DFT results

PBEsol gives Li4Cs4Te3Se (I4mm) an ε(0) of 9.2.